First-principles data

Q: What does PBEsol ΔSCF on r2SCAN+rVV10 geometries give for a surface Si atom (bonded to 3 N, and to C of the adsorbate; 0.2 Å below the adsorbate-free surface's top heavy atom) beside intact adsorbed HfCp(NMe2)3 on bare (0001) β-Si₃N₄ (θ = 0.67 nm⁻²) (remark: its lab check passed, but had no case like this; the surface is metastable, as it has a lower form; partly dissociated, with a bond stretched by over 18%; at best metastable, as a reacted form is lower)?
A: The Si 2p3/2 binding energy (referenced to the vacuum level of the adsorbate-free surface, calibrated to one measured line) is 106.65 eV and the XPS chemical shift of Si 2p3/2 from the substrate component is -0.08 eV.

Task: estimate the HSE06 ΔSCF on r2SCAN+rVV10 geometries result for a surface Si atom (bonded to 2 Si and Ge, and to Cl of the adsorbate; 0.7 Å below the adsorbate-free surface's top heavy atom) beside reacted AlMe2Cl (split into CH3AlCl (on Ge and Si) and CH3 (on Si)) on clean p(2×2)-reconstructed Si₀.₅Ge₀.₅(100) surface with asymmetric dimers (θ = 0.82 nm⁻²) (remark: its lab check passed, but had no case like this; one random arrangement of the alloy; other products may be lower).
Answer: Si 2p3/2 binding energy (referenced to the vacuum level of the adsorbate-free surface, calibrated to one measured line) 105.09 eV and XPS chemical shift of Si 2p3/2 from the substrate component 0.86 eV

Task: estimate the HSE06 ΔSCF on r2SCAN+rVV10 geometries result for a surface Si atom (bonded to H and 2 Si, and to C of the adsorbate; 1.6 Å below the adsorbate-free surface's top heavy atom) beside reacted CO2 (inserted into a surface Si-Si bond) on Si(100)-2×1 surface saturated with H–Si–Si–NH₂ dimers, all oriented the same way within a row (θ = 0.85 nm⁻²) (remark: other products may be lower).
Answer: Si 2p3/2 binding energy (referenced to the vacuum level of the adsorbate-free surface, calibrated to one measured line) 104.01 eV and XPS chemical shift of Si 2p3/2 from the substrate component 0.65 eV

Q: What does r2SCAN ΔSCF on r2SCAN+rVV10 geometries give for a Si atom (in Cl3Si; bonded to 3 Cl, and to N of the surface) of the adsorbed product of the step Si2Cl6 → SiCl3* + SiCl3* (SiCl3 = trichlorosilyl) on clean AlN(101̄0) (θ = 1.08 nm⁻²) (remark: its lab check passed, but had no case like this; the product may have lower forms)?
A: The Si 2p3/2 binding energy (referenced to the vacuum level of the adsorbate-free surface, calibrated to one measured line) is 108.35 eV.

Task: estimate the RPBE ΔSCF on r2SCAN+rVV10 geometries result for a Si atom (in SiH3; bonded to 3 H, and to 3 Ni of the surface) of the adsorbed product of the step SiH4 → SiH3* + H* on bare Ni(111) slab (θ = 1.20 nm⁻²) (remark: its lab check passed, but had no case like this; the product may have lower forms).
Answer: Si 2p3/2 binding energy (referenced to the Fermi level, calibrated to one measured line) 99.77 eV

Q: What does RPBE ΔSCF on r2SCAN+rVV10 geometries give for a surface Si atom (bonded to 4 Ni and Si, and to C of the adsorbate; level with the adsorbate-free surface's top heavy atom) beside intact adsorbed CoCp2 on clean NiSi(010) (Pnma setting, b the shortest axis) (θ = 0.89 nm⁻²) (remark: its lab check passed, but had no case like this; the thin slab distorts; the surface is metastable, as it has a lower form; partly dissociated, with a bond stretched by over 18%; a bond of the surface opens)?
A: The Si 2p3/2 binding energy (referenced to the Fermi level, calibrated to one measured line) is 99.52 eV and the XPS chemical shift of Si 2p3/2 from the substrate component is -0.15 eV.

Q: What does r2SCAN ΔSCF on r2SCAN+rVV10 geometries give for a surface Si atom (bonded to 3 O, and to O of the adsorbate; 3.3 Å below the adsorbate-free surface's top heavy atom) beside adsorbed atomic O on amorphous SiO₂ with 4.1 F atoms/nm² (θ = 0.69 nm⁻²) (remark: its lab check passed, but had no case like this; one small patch, and a learned potential made the glass; the surface is metastable, as it has a lower form; a bond of the surface opens)?
A: The Si 2p3/2 binding energy (referenced to the vacuum level of the adsorbate-free surface, calibrated to one measured line) is 109.33 eV, the XPS chemical shift of Si 2p3/2 from the substrate component is -0.18 eV, the initial-state contribution to the Si 2p3/2 core-level shift relative to the substrate peak is -0.15 eV and the final-state component of the Si 2p3/2 CLS (referenced to the substrate line) is -0.03 eV.

Task: estimate the PBEsol ΔSCF on r2SCAN+rVV10 geometries result for a Si atom (in Cl2HSi; bonded to H and 2 Cl, and to O of the surface) of reacted SiHCl3 (split into Cl2HSi (on O) and Cl (on Zn)) on fluorinated wurtzite ZnO(10-10), with 11.9 F per nm² (coverage 0.75 per nm²) (remark: its lab check passed, but had no case like this; the surface is metastable, as it has a lower form; other products may be lower).
Answer: Si 2p3/2 binding energy (referenced to the vacuum level of the adsorbate-free surface, calibrated to one measured line) 109.17 eV

Task: estimate the PBEsol ΔSCF on r2SCAN+rVV10 geometries result for a Si atom (in C5H16NSi, which has no bond to the surface; bonded to 3 C and N) of reacted SiMe3(NMe2) (turned into C5H16NSi (with H from the slab, with no bond to the surface)) on GaN(0001) with OH (θ = 3/4) and H₂O (θ = 1/4) coadsorbed on separate top-layer Ga atoms (θ = 0.95 nm⁻²) (remark: its lab check passed, but had no case like this; the slab has an unscreened polarization field; the surface is metastable, as it has a lower form; the slab's own field lowers the top's lines by roughly 0.2 eV against the substrate's; other products may be lower).
Answer: Si 2p3/2 binding energy (referenced to the vacuum level of the adsorbate-free surface, calibrated to one measured line) 106.90 eV

Q: What does HSE06 ΔSCF on r2SCAN+rVV10 geometries give for a Si atom (bonded to 2 F, and to O and Hf of the surface) of intact adsorbed SiF2 on OH-terminated m-HfO₂(1̄11) (terminal OH: 2.3 nm⁻², bridging OH: 2.3 nm⁻²) (θ = 0.76 nm⁻²) (remark: its lab check passed, but had no case like this)?
A: The Si 2p3/2 binding energy (referenced to the vacuum level of the adsorbate-free surface, calibrated to one measured line) is 107.26 eV.

Q: What does RPBE ΔSCF on r2SCAN+rVV10 geometries give for a surface Si atom (bonded to 4 Ti, and to Hf of the adsorbate; 0.1 Å above the adsorbate-free surface's top heavy atom) beside intact adsorbed HfCp(NMe2)3 on bare TiSi₂ (001) substrate (C54 phase) (θ = 0.64 nm⁻²) (remark: its lab check passed, but had no case like this; the thin slab distorts; the surface is metastable, as it has a lower form; partly dissociated, with a bond stretched by over 18%; at best metastable, as a reacted form is lower)?
A: The Si 2p3/2 binding energy (referenced to the Fermi level, calibrated to one measured line) is 99.17 eV and the XPS chemical shift of Si 2p3/2 from the substrate component is 0.09 eV.

Q: What does PBEsol ΔSCF on r2SCAN+rVV10 geometries give for a Si atom (bonded to 3 H and N, and to 2 O of the surface) of intact adsorbed trisilylamine on hydroxylated monoclinic ZrO2(-111), with 4.5 bridging OH per nm² (coverage 0.75 per nm²) (remark: its lab check passed, but had no case like this)?
A: The Si 2p3/2 binding energy (referenced to the vacuum level of the adsorbate-free surface, calibrated to one measured line) is 105.44 eV.

Q: What does r2SCAN ΔSCF on r2SCAN+rVV10 geometries give for a Si atom (in C4H12NSi; bonded to N and 2 C, and to 2 Ta of the surface) of reacted SiMe3(NMe2) (split into C4H12NSi (on Ta), CH2 (on Ta) and H (on Ta)) on bare θ-TaN(0001), ending in Ta (coverage 1.12 per nm²) (remark: its lab check passed, but had no case like this; the surface is metastable, as it has a lower form; other products may be lower)?
A: The Si 2p3/2 binding energy (referenced to the Fermi level, calibrated to one measured line) is 100.12 eV.

Q: What does PBEsol ΔSCF on r2SCAN+rVV10 geometries give for a Si atom (in Cl3Si; bonded to 3 Cl, and to Ti of the surface) of the adsorbed product of the step SiCl3* → SiCl2* + Cl* (earlier: Si2Cl6 dissociates at its bond to SiCl3; SiCl3 = trichlorosilyl) on clean TiN(100) (θ = 0.86 nm⁻²) (remark: its lab check passed, but had no case like this; the program warned about the relaxation's electronic state; the product may have lower forms)?
A: The Si 2p3/2 binding energy (referenced to the Fermi level, calibrated to one measured line) is 101.80 eV.

Task: estimate the r2SCAN ΔSCF on r2SCAN+rVV10 geometries result for a Si atom (bonded to C and 3 Cl) of intact adsorbed Si(nPr)Cl3 on bare W(110) slab (θ = 0.88 nm⁻²) (remark: its lab check passed, but had no case like this; at best metastable, as a reacted form is lower).
Answer: Si 2p3/2 binding energy (referenced to the Fermi level, calibrated to one measured line) 102.82 eV

Task: estimate the RPBE ΔSCF on r2SCAN+rVV10 geometries result for a Si atom (in C2H6Si; bonded to 2 C, and to 3 Rh of the surface) of the adsorbed product of the step SiMe3* → SiMe2* + Me* (earlier: SiMe3(NMe2) dissociates at its bond to NMe2) on bare Rh(111) slab (θ = 1.01 nm⁻²) (remark: its lab check passed, but had no case like this; the product may have lower forms).
Answer: Si 2p3/2 binding energy (referenced to the Fermi level, calibrated to one measured line) 99.17 eV

Task: estimate the RPBE ΔSCF on r2SCAN+rVV10 geometries result for a Si atom (in CH3ClSi; bonded to C and Cl, and to O and Ru of the surface) of reacted SiMeCl3 (split into CH3ClSi (on O and Ru) and 2 × Cl (on Ru)) on Ru(0001)-(2×2) with 0.25 ML of O in hcp sites (θ = 0.99 nm⁻²) (remark: its lab check passed, but had no case like this; other products may be lower).
Answer: Si 2p3/2 binding energy (referenced to the Fermi level, calibrated to one measured line) 100.30 eV

Task: estimate the r2SCAN ΔSCF on r2SCAN+rVV10 geometries result for a surface Si atom (bonded to 3 Co and 2 Si, and to N of the adsorbate; 0.1 Å above the adsorbate-free surface's top heavy atom) beside intact adsorbed Al(NMe2)3 on CoSi₂(111) without adsorbates, its outer trilayer consisting of one Co plane between two Si planes (θ = 0.91 nm⁻²) (remark: its lab check passed, but had no case like this).
Answer: Si 2p3/2 binding energy (referenced to the Fermi level, calibrated to one measured line) 99.46 eV, XPS chemical shift of Si 2p3/2 from the substrate component 0.07 eV, initial-state contribution to the Si 2p3/2 core-level shift relative to the substrate peak 0.09 eV and final-state component of the Si 2p3/2 CLS (referenced to the substrate line) -0.02 eV

Task: estimate the HSE06 ΔSCF on r2SCAN+rVV10 geometries result for a Si atom (bonded to 3 C and N) of intact adsorbed SiMe3(NMe2) on bare (010) β-Ga₂O₃ (θ = 0.73 nm⁻²) (remark: its lab check passed, but had no case like this; the surface is metastable, as it has a lower form).
Answer: Si 2p3/2 binding energy (referenced to the vacuum level of the adsorbate-free surface, calibrated to one measured line) 106.96 eV

Task: estimate the r2SCAN ΔSCF on r2SCAN+rVV10 geometries result for a surface Si atom (bonded to O and 3 N, and to O of the adsorbate; 2.0 Å below the adsorbate-free surface's top heavy atom) beside intact adsorbed butanal on amorphous Si2N2O with 1.7 NH2, 3.4 OH and 3.4 NH per nm² (coverage 0.85 per nm²) (remark: its lab check passed, but had no case like this; one small patch, and a learned potential made the glass; the surface is metastable, as it has a lower form).
Answer: Si 2p3/2 binding energy (referenced to the vacuum level of the adsorbate-free surface, calibrated to one measured line) 107.30 eV, XPS chemical shift of Si 2p3/2 from the substrate component 0.64 eV, initial-state contribution to the Si 2p3/2 core-level shift relative to the substrate peak 0.72 eV and final-state component of the Si 2p3/2 CLS (referenced to the substrate line) -0.08 eV

Q: What does PBEsol ΔSCF on r2SCAN+rVV10 geometries give for a Si atom (in a molecule with no bond to the surface; bonded to 3 H and N) of intact adsorbed SiH3(NiPr2) on a-Al₂O₃ functionalized with OH at 7.2 groups/nm² (θ = 0.90 nm⁻²) (remark: its lab check passed, but had no case like this; one small patch, and a learned potential made the glass; the surface is metastable, as it has a lower form)?
A: The Si 2p3/2 binding energy (referenced to the vacuum level of the adsorbate-free surface, calibrated to one measured line) is 106.07 eV.